crystal  space group  system  theory  remark  nearest-neighbour distance d<sub>NN</sub> of N (neighbour: Se), charge +3 [Å]
ordered Mg<sub>0.25</sub>Zn<sub>0.75</sub>Se  P-43m, cubic  interstitial N atom (N<sub>i</sub>), ordered alloy  DD-RSH-CAM  the guest may have taken a host atom's site  1.64